DFT results

RPBE on rescaled rev-vdW-DF2 geometries run on ferromagnetic Ni(111) with one Ni atom at a depth of 4.0 Å replaced by N, N moves off-site on relaxation (remark: the same calculation in rev-vdW-DF2 missed its lab check on pure metals) finished: substitution energy of N for Ni (N referenced to gas-phase NH3 minus 3/2 H2, Ni to ferromagnetic bulk Ni) = 2.98 eV
optB88-vdW//r2SCAN+rVV10 run on Pt (111), bare, HfCl4 adsorbed on a full inhibitor layer of (dimethylamino)trimethylsilane (bound by SiMe3(NMe2) → SiC5H14N* + ½ H2; 1.8 per nm²), less one molecule per cell,, cell footprint 1.67 nm² (remark: not checked against measurements) finished: energy change on adsorption of the intact molecule (negative if bound) = -2.21 eV
r2SCAN run on Cu (Fm-3m), cleavage along a (111) plane doped with Al at Cu sites, 4.52 Al atoms/nm² (1 per 4 primitive in-plane cells), charge-neutral supercell, cleavage plane between atomic layers 2.06 Å apart, Al in the crystal prior to cleavage finished: net Bader charge of aluminum = 1.67 e, closest Al-Cu contact = 2.527 Å, sheet-normal dilatation = 0.09 Å
B2GP-PLYP-D3(BJ)//ωB97X-D3(BJ) run on gas-phase negative ion formation via e⁻ + AuF3 → AuF2⁻ + F (remark: not checked against measurements) finished: thermochemical onset at 0 K = -2.63 eV
r2SCAN with half a core hole run on amorphous In-Ga-Zn oxide (In:Ga:Zn = 3:1:1), hydroxyl's O at interstitial H (charge +1) (remark: such values missed their lab check; a learned potential made the glass; some sites include a lasting rearrangement of the glass) finished: O K-edge absorption centroid shift relative to the same atom without the defect, averaged over 16 sites = 1.44 eV, shift in the center of gravity of the O K-edge absorption spectrum relative to the same atom in the defect-free structure, lowest value among 16 sites = 1.14 eV, O K-edge absorption centroid shift relative to the same atom without the defect, maximum over 16 sites = 1.77 eV, spread (1 s.d.) of the shift in the centre of gravity of the O K-edge absorption among 16 sites = 0.19 eV
HSE06 on r2SCAN geometries run on a-InZnO (In:Zn = 1:5), O atom (bonded to 1 In and 3 Zn; 2.85 Å from the defect) at an O vacancy (charge 0; the missing O was bonded to 4 Zn; nearest metals Zn at 1.5 Å, Zn at 1.8 Å, Zn at 2.0 Å, Zn at 2.4 Å and Zn at 3.2 Å) (remark: such values missed their lab check; a learned potential made the glass) finished: ¹⁷O quadrupolar coupling constant C_Q = 2.57 MHz
HSE06 run on an interstitial O2 molecule in amorphous Ga-Zn oxide (Ga:Zn = 1:5), at a site beside a void where it rests at charge 0 as a triplet O2 molecule, with O bonded to Zn at 2.29 Å, and O bonded to Zn at 2.44 Å (remark: a learned potential made the glass; not checked against measurements, and a related check on crystals missed; one site in one model; includes a lasting rearrangement of the glass) finished: effective correlation energy U_eff = 0.16 eV
LDA run on polar Pca2₁ orthorhombic HfO2, (101) film with εxx = εyy = +3% in the film plane, monodomain, index 1 for the long axis, index 3 for the polarization direction relative to fluorite (remark: not checked against measurements; functionals disagree widely) finished: d33,f (clamped film, out-of-plane) = -1.72 pm/V
transition-state theory on rev-vdW-DF2//r2SCAN+rVV10 run on W (110), bare, reaction [C5H7O2]* + MoO2Cl2 → Cl* + [C5H7O2]MoO2Cl* at a full inhibitor layer of acetylacetone (enol) (bound by Hacac → C5H7O2* + ½ H2; 2.7 per nm²), surface cell area 1.48 nm², p = 10 Pa (remark: not checked against measurements; an unconfirmed saddle; the top may be a constrained point on the way into the layer; with estimated vibrations) finished: log10[k(400 °C)/s⁻¹] for the adsorbed precursor state reacting = 3.9
ωB97M-V/C-PCM//B3LYP-D4 run on HF-mediated Si–Ge bond scission in the SiGe model cluster Si(GeH3)2(OH)-GeH3 in water, 3 additional explicit H₂O, etchant at 1 mol L⁻¹, associative reaction path (remark: this method missed its lab check; in ωB97M-V/SMD it lies below a neighboring minimum, so is no barrier from that side) finished: Gibbs free energy of the first transition state (Si-F bond formation and 2 H transfers) relative to the separated reactants at 25 °C = 66.6 kJ/mol, relative free energy of TS3 (2 H transfers, 25 °C, isolated reactants = 0) = 66.2 kJ/mol
rev-vdW-DF2//r2SCAN+rVV10 run on otherwise clean silicon (001) surface with 2×1 periodicity and a single phosphorus atom immediately below the reaction site, reaction SiH3* → SiH2* + H* (decomposition of an adsorbed fragment; the group's H moves to a surface Si atom that is three or more bonds from its site, and its Si atom bonds to a surface Si atom that is two bonds from its site) at the two atoms of one dimer (Si-SiH3 and Si-H), cell cross-section 2.36 nm² parallel to the surface (remark: not checked against measurements; a bare dimer is flat rather than buckled in some state) finished: reaction energy (negative = exothermic) = -0.71 eV, reaction energy to the product at the most stable site found = -0.98 eV
PBEsol ΔSCF on HSE06 geometries run on HfO2/Ge(001), Hf atom (bonded to 5 O at 1.94 to 2.22 Å; 2.4 Å into the amorphous HfO2 from the interface) in a stack (remark: atoms' shifts narrowly missed their lab check; one small model of the interface; the frozen core made Hf's shifts 21% too large in test molecules) finished: Hf 4f binding energy shift relative to the average inside the amorphous HfO2 = -0.38 eV, Hf 4f binding-energy shift in the initial-state approximation, referenced to the mean line inside the amorphous HfO2 layer = -0.33 eV, screening contribution to the Hf 4f binding energy shift relative to the average in the amorphous HfO2 interior = -0.05 eV
rev-vdW-DF2 with HSE06 band edges run on FeSi-type RuSi (P2_13), Cl dopant on a Si site (ClSi), μi = μi(pure element) for every species (remark: an unsure finite-size correction; not checked against measurements) finished: energy of defect formation with the Fermi level at the gap centre = 3.77 eV, favored charge state for the Fermi level at the gap center = 1 e
r2SCAN run on wurtzite GaN (P63mc), Ni on Ga's site, in its lowest form at each charge (remark: not checked against measurements) finished: P_min (q = -1, EF at VBM), lowest principal value of the elastic dipole tensor Pij (P > 0 for expansion) = -0.3 eV, elastic dipole P_mid (intermediate eigenvalue, positive for outward expansion of the crystal), charge -1, EF = VBM = 1.7 eV, P_max(q = -1, EF = E_VBM), largest eigenvalue of the elastic dipole tensor (positive = expansion) = 2.7 eV
harmonic transition-state theory on r2SCAN+rVV10//rev-vdW-DF2 run on the reaction Ni(tmeda)Cl2* → Ni(CH3N(CH2)CH2CH2N(CH3)CH3)Cl2* + H* on Al/Ni-terminated NiAl(110), tmeda: tetramethylethylenediamine (remark: the same calculation in rev-vdW-DF2 missed its lab check on barriers; may be bound too weakly, as this method favours another spin; the barrier may be too low, as DFT didn't follow the whole path) finished: log10 k_fwd (s⁻¹) at 200 °C = 0.3, log10 k_fwd (s⁻¹) at 300 °C = 2.4, log10 k_fwd (s⁻¹) at 400 °C = 4.0, log10 of the reverse rate constant in s⁻¹ at 300 °C, per site at unit coverages = 0.8, log10 γ at 300 °C, γ = reaction probability per gas-surface collision = -2.0
scalar-relativistic r2SCAN run on Cd + Tl system (two neutral atoms in free space), most stable electronic state found, E = 0 for the dissociated atoms (remark: not checked against measurements; lacks spin-orbit coupling, which matters here) finished: interatomic potential energy U(r) at r = 1.2 Å = 142.9 eV, interatomic potential energy U(r) at r = 1.3 Å = 93.55 eV, interatomic potential energy U(r) at r = 1.4 Å = 61.35 eV, interatomic potential energy U(r) at r = 1.5 Å = 40.43 eV, interatomic potential energy U(r) at r = 1.6 Å = 26.65 eV, interatomic potential energy U(r) at r = 1.8 Å = 11.38 eV
HSE06 run on N_O in amorphous In-Ga-Zn-O (In:Ga:Zn = 5:1:3), O position, pre-defect bond distances (Å): 1.92 (Ga), 2.14 (Zn), 2.26 (In), 2.28 (In) (remark: a learned potential made the glass; not checked against measurements, and a related check on crystals missed; the RPA puts such levels lower in energy; one site in one model) finished: trap depth Ec − Et (+1/−1) = 0.62 eV
r2SCAN+rVV10 run on amorphous Si3N4 with 4.3 NH2 and 4.3 NH per nm², methoxo(methyl)bis(methylcyclopentadienyl)hafnium adsorbed on a full inhibitor layer of butanal (bound by butanal → C4H8O*; 0.9 per nm²), 1.16 nm² cell (remark: not checked against measurements; one patch of a glass that a learned potential made; the slab has a lower form) finished: energy change on adsorption of the intact molecule (negative if bound) = -1.07 eV
ωB97M-V/C-PCM//B3LYP-D4 run on the aqueous oxidation of the Si-Si bond of SiH2-Si on an edge of a ten-atom cage cut from silicon and capped with H, as on a (100) face (a cluster model of silicon) by peracetic acid, 3 further explicit waters, etchant at 1 mol/L, one-step oxidation (remark: this method missed its lab check) finished: Gibbs energy of activation at 25 °C taken as the largest increase from the reactants or any preceding minimum = 138.9 kJ/mol, log10 of the Eyring rate constant per bond (s⁻¹) at 25 °C and 1 M etchant = -11.5
r2SCAN run on Al (Fm-3m), free-standing 1.79 nm thick (100) film, 9 atomic layers, 300 K, current along [011] (remark: not checked against measurements) finished: width-normalized ballistic conductance at ΔEF = -0.2 eV = 29.6 G₀/nm, width-normalized ballistic conductance at ΔEF = -0.1 eV = 29.6 G₀/nm, width-normalized ballistic conductance at ΔEF = +0.1 eV = 31.4 G₀/nm, width-normalized ballistic conductance at ΔEF = +0.2 eV = 32.3 G₀/nm
r2SCAN+rVV10 run on polar Pca2₁ ZrO2 containing Ba on 3.12% of cation sites together with compensating O-site vacancies on 1.56% of O sites, (111) film, +1% biaxial strain, one Zr31BaO63 SQS finished: Z*(Ba), mean = 2.85 e, Z*(Zr), mean = 5.35 e, Z*(O), mean = -2.68 e
LAK on r2SCAN geometries run on amorphous phase of InGaZnO4 (270 K/ps quench), H atom (neighbours Zn at 1.69 Å (which has 3 O), In at 1.92 Å (5 O); nearest O at 2.84 and 2.90 Å) at an O vacancy holding one H (charge +1; as H on metal; the missing O was bonded to 1 In, 1 Ga and 2 Zn; nearest metals Zn at 1.6 Å, In at 2.2 Å, Zn at 2.6 Å, Ga at 3.1 Å and In at 3.4 Å) (remark: such values missed their lab check, which had only other elements; a learned potential made the glass; includes a lasting rearrangement of the glass) finished: ²H NMR quadrupolar coupling parameter C_Q = 0.060 MHz, quadrupolar asymmetry parameter ηQ = 0.24
ωB97X-D3(BJ) run on gaseous CoF(CO)⁻, doublet, anion of: carbonylfluorocobalt finished: Hirshfeld charge q(Co) = -0.15 e, Hirshfeld charge q(F) = -0.44 e, Hirshfeld charge of the carbonyl ligand = -0.41 e, Hirshfeld Nα − Nβ for the Co atom = 1.38, Hirshfeld Nα − Nβ for the F atom = 0.02, spin population (Hirshfeld) of coordinated CO = -0.41
PBEsol ΔSCF on r2SCAN+rVV10 geometries run on clean MgO(100) slab, surface Mg atom (bonded to 5 O; 2.2 Å below the adsorbate-free surface's top heavy atom) beside intact adsorbed Si2Cl6, coverage = 0.71/nm2 (remark: its lab check passed, but had no case like this; its calibration, in a metal, may not carry over; a bond of the surface opens) finished: magnesium 2p3/2 ionisation energy referred to the adsorbate-free surface's vacuum level after calibration against a single measured line = 53.45 eV
HSE06 run on ZnO, Fe dopant on a Zn site (FeZn), charge +1, spin 5/2, about C3v symmetry, nucleus: Zn with 4 O at 1.95 to 2.04 Å, 3.24 Å from the atom with the most spin, mean of 3 alike (remark: the isotropic part lacks core polarization) finished: ⁶⁷Zn isotropic hyperfine interaction A_iso = 0.30 MHz, b(⁶⁷Zn) (hyperfine convention A∥ = a + 2b) = 0.19 MHz
PBEsol run on P substituting for Cu at the metastable Σ5 (310)[001] symmetric tilt grain boundary in θ-CuAl2, Γ = 1/0.91 atoms/nm² (remark: not checked against measurements) finished: change in Griffith work of interfacial separation per solute atom (Rice-Wang, negative if embrittling), solute at the energetically preferred site on either fracture surface = -0.85 eV
a mean-field microkinetic model on optB88-vdW//rev-vdW-DF2 (worse than guessing on published processes) run on thermal ALD of Rh on Rh(111) from Rh(Me-amd)(CO)2, then O3, doses: 10 Pa for 2 s then 100 Pa for 10 s, with 5 s purges, Me-amd: N,N'-dimethylacetamidinate (remark: this model missed its lab check; the model has no sink for the precursor's carbon, so any that stays limits growth; no sign that the precursor is stable) finished: maximum ALD window temperature in a 50–400 °C scan = 300 °C
HSE06 on r2SCAN geometries run on C (Fd-3m), intrinsic-type stacking fault on the (111) plane, stretched by 3% perpendicular to the plane, with the work term for that constant stress included, periodic images 49 Å apart (remark: not checked against measurements) finished: calculated band gap of the unfaulted crystal = 5.176 eV
r2SCAN+rVV10//rev-vdW-DF2 run on MoF3 bound to the silicon-terminated (10-11) face of hexagonal-phase MoSi2 (remark: the same calculation in rev-vdW-DF2 missed its lab check on binding energies; the surface itself rearranges; a bond is so stretched that an adsorbate may be little more than its pieces; some starts fell apart, so it may be short-lived) finished: adsorption free energy in the harmonic approximation at 200 °C and 10 Pa = -2.41 eV, adsorption free energy in the harmonic approximation at 300 °C and 10 Pa = -2.14 eV, adsorption free energy in the harmonic approximation at 400 °C and 10 Pa = -1.87 eV
r2SCAN run on non-crystalline In–Ga–Zn oxide with [In]:[Ga]:[Zn] = 2:1:3, O atom (bonded to 1 In, 1 Ga and 1 Zn; to 1 In, 2 Ga and 1 Zn without the defect; 3.52 Å from the defect) at interstitial H (charge -1; as H on metal; nearest metals Ga at 1.7 Å, Zn at 2.0 Å, Zn at 2.4 Å, Zn at 2.8 Å and Zn at 3.2 Å) (remark: such values missed their lab check; a learned potential made the glass; usually not the lowest form at this charge) finished: ¹⁷O quadrupolar coupling constant C_Q = 3.44 MHz, quadrupolar asymmetry parameter ηQ = 0.73
HSE06 on r2SCAN geometries run on non-crystalline In–Ga–Zn oxide with [In]:[Ga]:[Zn] = 2:1:1, O atom (bonded to 2 In and 1 Ga; 3.99 Å from the defect) at an O vacancy (charge +2; the missing O was bonded to 4 In; nearest metals In at 2.1 Å, In at 2.2 Å, In at 2.6 Å, In at 2.9 Å and In at 3.5 Å) (remark: such values missed their lab check; a learned potential made the glass) finished: ¹⁷O quadrupolar coupling constant C_Q = 3.67 MHz
PBE0-D3(BJ) run on gas-phase reaction GeMe3(OiPr) → GeMe2(OiPr) + Me finished: r(Ge-C), leaving ligand, reactant geometry = 1.947 Å, total bond order to the leaving ligand (Wiberg-Mayer analysis) = 0.88, compliance-based force constant of the bond that breaks = 257 N/m, q_Bader(LG), reactant (LG = leaving group) = -0.39 e, electronic dissociation energy to frozen fragments = 374 kJ/mol